Compound, Space group, Theory, Remark, Calculated band gap [eV]
tetragonal Cr₂Au₃Cu, P4/mmm, DFT-LDA, not the ground state, 0.00